First-principles data

1. PbZrO₃ in R3̄, (0001) slab: r2SCAN ionization potential 5.1 eV
2. alpha-Ba₂ZrF₈, (100) slab: r²SCAN+rVV10 ionization potential 7.6 eV
3. Mg₃VS₄ in P6₃/mmc, (112̄0) slab: r²SCAN+rVV10 ionization potential 4.2 eV
4. MgVO₂ in P4/mmm, (110) slab: r²SCAN+U ionization potential 2.0 eV
5. NaRhS2 in R-3m, (10-14) surface: r2SCAN ionization potential 4.7 eV
6. Na2Li2BaBi2 in R-3m, (0001) surface: r²SCAN+rVV10 ionization potential 2.6 eV
7. LaGaGeO₅ in P1̄, (110) slab: r2SCAN ionization potential 6.6 eV
8. BeGeN₂ in P4₁2₁2, (100) slab: r2SCAN ionization potential 5.6 eV
9. Cs₅SiBiAs₂ in P2₁/m, (101) slab: r2SCAN ionization potential 1.7 eV
10. (SF₃)(BF₄) in P2₁/m, (001) slab: r²SCAN+rVV10 ionization potential 9.1 eV
11. BaSrSn in Pnma, (100) slab: r2SCAN ionization potential 2.0 eV
12. Ga4Se3 in Pnnm, (100) surface: r²SCAN+rVV10 ionization potential 5.0 eV
13. Sb2Se2S in Pnma, (100) surface: r²SCAN+rVV10 ionization potential 5.4 eV
14. Pd₂Ga₂O₇ in C2/m, (100) slab: r2SCAN ionization potential 7.9 eV
15. Cs₇Cu₇O₁₂(O₂)₂ in P1̄, (001) slab: r²SCAN+U ionization potential 4.9 eV
16. CaGeO₃ wollastonite, (101̄) slab: r2SCAN ionization potential 6.0 eV
17. Zr3SeS5 in Pmn21, (010) surface: r²SCAN+rVV10 ionization potential 6.6 eV
18. langbeinite-type Tl₂Mg₂(SO₄)₃, (100) slab: r2SCAN ionization potential 6.7 eV
19. SmHgW2O8 in P-1, (001) surface: r²SCAN+rVV10 (remark: 4f levels left out) ionization potential 6.9 eV
20. Tl₂Sb₂O(PO₄)₂ in P2₁/c, (010) slab: PBEsol ionization potential 5.6 eV
21. TlSbSeS in P-1, (010) surface: r²SCAN+rVV10 ionization potential 4.8 eV
22. Y₄Pt₄O₁₃ in Imm2, (010) slab: r2SCAN ionization potential 4.9 eV
23. LuS₂ in P4/nmm, (100) slab: r²SCAN+rVV10 ionization potential 5.6 eV
24. Tl₂SiF₆ in P3̄m1, (0001) slab: r²SCAN+rVV10 ionization potential 7.3 eV